Calculated properties

A neutral tungsten-on-titanium antisite in TiW2Mo4Al in #166 (calculated in a cell of 32 atoms) was studied in r2SCAN meta-GGA, where its N(E) within ~0.4 eV of EF equals 0.732 states/eV per atom. TiAl12 in #204 was studied in DFT-LDA, where its N(E) within ~0.4 eV of EF equals 0.546 states/eV per atom. Ti4N in #65 was studied in DFT-LDA, where its N(E) within ~0.4 eV of EF equals 0.939 states/eV per atom. A neutral Ge vacancy in NaInGe in F-43m (24-atom cell) was studied in HSE06 hybrid DFT, where its N(E) within ~0.4 eV of EF equals 0.116 states/eV per atom. Within r²SCAN+rVV10+SOC, La4PtAu2Pb in #8 is found to have a N(E) within ~0.4 eV of EF of 0.774 states/eV per atom. Within r²SCAN+SOC, Mg3Y3PtCuAl in #143 is found to have a N(E) within ~0.4 eV of EF of 0.642 states/eV per atom. Within HSE06 hybrid DFT, Sn substituting for Ni in ZrNi2Si2 in I4/mmm (1 in 10) is found to have a N(E) within ~0.4 eV of EF of 0.292 states/eV per atom. Within r²SCAN+SOC, SrMgCu10 in Pmmm is found to have a N(E) within ~0.4 eV of EF of 0.320 states/eV per atom. Gallium-site lead (next to 12 Ga) in HfGa7 in #225 (on 1 of 28 sublattice sites) was studied in HSE12s, where its N(E) within ~0.4 eV of EF equals 0.400 states/eV per atom. Sn substituting for Mo (next to 3 C and 3 N) in Mo3RuC2N2 in P-3m1 (1 in 12) was studied in r2SCAN meta-GGA, where its N(E) within ~0.4 eV of EF equals 0.563 states/eV per atom. Within DFT-LDA, a neutral Mg vacancy in MgY3Ag4 in P4/mmm (32-atom cell) is found to have a N(E) within ~0.4 eV of EF of 0.781 states/eV per atom. Nickel-site manganese in NbNi2 in #227 (on 1 of 16 sublattice sites) was studied in HSE06 hybrid DFT, where its N(E) within ~0.4 eV of EF equals 0.665 states/eV per atom, its spin polarisation in the vicinity of the Fermi level equals 0.02 %, its net magnetic moment of the simulation cell (spin only) equals 18.22 μB and its largest single-site spin moment (m_max) equals 3.686 μB. Within vdW-DF3-opt2, Cu substituting for Pt (site 2 of 3) in Sr2Pt4Zn3Al in P-4m2 (25% Cu) is found to have a N(E) within ~0.4 eV of EF of 0.417 states/eV per atom. A neutral Nb vacancy (site 1 of 2) in SnZrNb2S8 in P3m1 (48-atom cell) was studied in r²SCAN+D3(BJ)-ATM, where its N(E) within ~0.4 eV of EF equals 0.275 states/eV per atom. Within GGA-PBEsol, Hf2Zr2Ta3NbSn4 in #5 is found to have a N(E) within ~0.4 eV of EF of 0.566 states/eV per atom and a frequency of the highest optical mode at Γ in the computed cell of 240.1 cm⁻¹. Within HISS, Lu6PS4 in #63 is found to have a N(E) within ~0.4 eV of EF of 0.386 states/eV per atom. Nb3Mo in #225 was studied in r2SCAN meta-GGA, where its N(E) within ~0.4 eV of EF equals 1.078 states/eV per atom. Pd4Pt4Sn in I4/mmm was studied in r2SCAN meta-GGA, where its N(E) within ~0.4 eV of EF equals 0.975 states/eV per atom and its mixing energy relative to Pd8Sn and Pt8Sn in the I4/mmm structure equals 7.590 meV/atom. NbW3Se7Te in P3m1 was studied in HSE06+D3(BJ), where its N(E) within ~0.4 eV of EF equals 0.221 states/eV per atom. Ta3Nb4CN6 in P3m1 was studied in HSE12s, where its N(E) within ~0.4 eV of EF equals 0.199 states/eV per atom. Within DFT-LDA, a neutral tantalum-on-germanium antisite (next to 1 Ge, 3 Hf and 5 Ta) in Hf2Ta3Ge4 in #14 (calculated in a cell of 36 atoms) is found to have a N(E) within ~0.4 eV of EF of 0.388 states/eV per atom. Within rev-vdW-DF2, a neutral zirconium vacancy defect (site 3 of 3) in Zr5Ru6Al in #71 (calculated in a cell of 24 atoms) is found to have a N(E) within ~0.4 eV of EF of 0.587 states/eV per atom. V2HfTa2C5 in #160 was studied in HSE06 hybrid DFT, where its N(E) within ~0.4 eV of EF equals 0.269 states/eV per atom. Within r²SCAN+D3(BJ), Nb substituting for Pd in Pd2In3 in P-3m1 (8.33% Nb) is found to have a N(E) within ~0.4 eV of EF of 0.349 states/eV per atom.